Simulation summary

We ran rev-vdW-DF2 on isolated potassium adatom on an unsupported 2H-MoSe₂ monolayer (remark: a further charge may be stable) and found that its most stable charge with Fermi level in mid gap is 1 e.
When a hydrogen adatom on aluminum (111) is calculated with RPBE (remark: the same calculation in r2SCAN+rVV10 missed its lab check on barriers), the hopping diffusion barrier in the easiest direction is 0.143 eV.
We ran CCSD(T)//ωB97X-D3(BJ) on the gas-phase dissociation ZnMe(NHMe) → Zn(NHMe) + CH3 (remark: not checked against measurements) and found that its bond dissociation energy at 0 K is 3.35 eV.
When polar orthorhombic (Pca21) Hf0.5Zr0.5O2 with Gd on 6.25% of the cation sites, Ga on 6.25% of the cation sites and compensating vacancies on 3.12% of the O sites (stress-free, one quasi-random Hf14Zr14Gd2Ga2O62 cell, single domain, axis 1 the long one and 3 along the polarization as counted from fluorite) is calculated with PBEsol (remark: not checked against measurements), the elastic constant C44 is 70 GPa, the elastic constant C55 is 63 GPa and the elastic constant C66 is 99 GPa.